Simulation summary

When Lu(CH3ON)2(HCO2)3 [C2] is calculated with r2SCAN meta-GGA, the enthalpy of formation is -1.1 eV/atom.
When NaLi$_2$AsSe$_4$ [I$\bar{4}$2m, no. 121] is calculated with r2SCAN+rVV10, the enthalpy of formation is -0.8 eV/atom.
When MnCs$_{2}$H$_{6}$ [P6$_{3}$mc, no. 186] is calculated with r2SCAN meta-GGA, the enthalpy of formation is -0.2 eV/atom.
When CsNaTiSe$_3$ [Cmcm, no. 63] is calculated with r2SCAN+rVV10, the enthalpy of formation is -1.4 eV/atom.
When Ag$_2$Zn$_2$Al$_3$ [C2/m, no. 12] is calculated with r2SCAN meta-GGA, the enthalpy of formation is 0.0 eV/atom.
When RbKCdI$_4$ [P2$_1$/m, no. 11] is calculated with r2SCAN+rVV10, the enthalpy of formation is -1.3 eV/atom.
When ScRhO$_3$ [Cmcm, no. 63] is calculated with r2SCAN meta-GGA, the enthalpy of formation is -2.3 eV/atom.
When Zr$_3$CuN [Cmcm, no. 63] is calculated with r2SCAN meta-GGA, the enthalpy of formation is -0.9 eV/atom.
We ran r2SCAN+rVV10 on C$_{15}$H$_{12}$O$_4$ [P2$_1$, no. 4] and found that its enthalpy of formation is -0.2 eV/atom.
When Mg7Sn2Bi2 [Cmmm] is calculated with r2SCAN meta-GGA, the enthalpy of formation is -0.2 eV/atom.
We ran r2SCAN meta-GGA on Sc$_2$Rh$_2$GaAl$_3$ [Cm, no. 8] and found that its enthalpy of formation is -0.9 eV/atom.
When Ba$_2$Eu(AsO$_4$)$_2$ [R$\bar{3}$m, no. 166] is calculated with r2SCAN meta-GGA, the enthalpy of formation is -2.5 eV/atom.
When Ba$_2$InSn [P2$_1$/m, no. 11] is calculated with r2SCAN meta-GGA, the enthalpy of formation is -0.7 eV/atom.
When SrPdAu$_4$In [I$\bar{4}$m2, no. 119] is calculated with r2SCAN meta-GGA, the enthalpy of formation is -0.6 eV/atom.
When CsAcZnSe$_3$ [Cmcm, no. 63] is calculated with r2SCAN+rVV10, the enthalpy of formation is -1.7 eV/atom.
We ran r2SCAN+rVV10 on Na2BiAsSe4 [P2/m] and found that its enthalpy of formation is -0.7 eV/atom.
When RbVS$_2$ [C2/c, no. 15] is calculated with r2SCAN+rVV10, the enthalpy of formation is -1.3 eV/atom.
When CePtIn$_4$ [Cmcm, no. 63] is calculated with r2SCAN meta-GGA, the enthalpy of formation is -0.7 eV/atom.
We ran r2SCAN meta-GGA on Fe$_5$RhPt$_4$ [Pmmm, no. 47] and found that its enthalpy of formation is -0.3 eV/atom.
When ZnO [P6$_3$mc, no. 186] is calculated with r2SCAN meta-GGA, the enthalpy of formation is -1.6 eV/atom. As measured, ZnO (wurtzite, P63mc) has a formation enthalpy of -350.5 kJ/mol (298.15 K).
We ran r2SCAN meta-GGA on ScPd$_{12}$Bi$_3$ [P4/mmm, no. 123] and found that its enthalpy of formation is -0.4 eV/atom.
When CsYb$_3$Se$_4$ [P6$_3$/mmc, no. 194] is calculated with r2SCAN+rVV10, the enthalpy of formation is -2.1 eV/atom.
We ran r2SCAN meta-GGA on Rh$_2$Zn$_2$B [P4/mbm, no. 127] and found that its enthalpy of formation is -0.4 eV/atom.
We ran r2SCAN meta-GGA on KNaMgO$_2$ [C2/c, no. 15] and found that its enthalpy of formation is -1.9 eV/atom.
When Nb$_2$MoO$_6$ [P2/c, no. 13] is calculated with r2SCAN+U, the enthalpy of formation is -2.6 eV/atom.
We ran r2SCAN meta-GGA on Rb$_3$Tb$_2$DyO$_6$ [C2/m, no. 12] and found that its enthalpy of formation is -3.0 eV/atom.
We ran r2SCAN meta-GGA on Eu$_3$PaO$_6$ [R$\bar{3}$, no. 148] and found that its enthalpy of formation is -3.5 eV/atom.
We ran r2SCAN meta-GGA on Y$_4$Mg$_3$Ru$_2$ [P2/m, no. 10] and found that its enthalpy of formation is -0.2 eV/atom.
We ran r2SCAN meta-GGA on La$_6$Pt$_3$C [P2$_1$/c, no. 14] and found that its enthalpy of formation is -0.8 eV/atom.
We ran r2SCAN+rVV10 on RbScBr$_3$ [P6$_3$/mmc, no. 194] and found that its enthalpy of formation is -1.9 eV/atom.
We ran r2SCAN meta-GGA on Cu3Au4 [C2/m] and found that its enthalpy of formation is 0.0 eV/atom.
When La$_6$Mg$_2$CoN [I4/m, no. 87] is calculated with r2SCAN meta-GGA, the enthalpy of formation is -0.3 eV/atom.